Calculated properties

Ruddlesden-Popper phase Sr5Hf4O13, Cmc2_1, fully optimized at zero pressure, axes referred to the Ruddlesden-Popper aristotype, a ≤ b by DFT (PBEsol) (remark: not checked against measurements) -> average cation–anion–cation bond angle between linked octahedra 157.2 deg, maximum deviation from 90° of the angles between lattice vectors 0.2 deg